Computed values

| formula | space group | theory | remark | E_form [eV per atom] | expt. |
|---|---|---|---|---|---|
| Zn3MoO6 | R-3 | DFT-LDA | doubtful: it includes the strain energy of another functional's geometry | -1.9 | - |
| CdMg4SSe4 | I-4m2, no. 119 | r2SCAN meta-GGA | - | -1.4 | - |
| AgInSe2 | R3m | r2SCAN meta-GGA | - | -0.5 | AgInSe2 (I-42d): formation enthalpy = -241.8 kJ/mol |
| In3AlN2SbP | Cm | SCAN | doubtful: it includes the strain energy of another functional's geometry | -0.1 | - |